Computed values

GGA-PBEsol gives Si6CSnGe4 in Cm (remark: doubtful: it includes the strain energy of another functional's geometry) an energy of mixing from Si6CSn5 and Si6CGe5 in the Cm structure of 16.21 meV/atom.